Simulation summary

- m-zirconium oxide, Ga_Zr-Nb_Zr, charge +1, spin 1/2, about C1 symmetry, nucleus: Zr with 7 O at 2.04 to 2.27 Å, 2.27 Å from the atom with the most spin: hybrid DFT (HSE06) (remark: a lower, rearranged state exists) quadrupole coupling eQVzz/h of ⁹¹Zr -34.1 MHz, field-gradient asymmetry η 0.26, net spin on the atom (in its Voronoi cell) -0.013 electrons, net s spin on the atom (in its PAW sphere) -0.002 electrons, net p spin on the atom (in its PAW sphere) -0.001 electrons, net d spin on the atom (in its PAW sphere) -0.009 electrons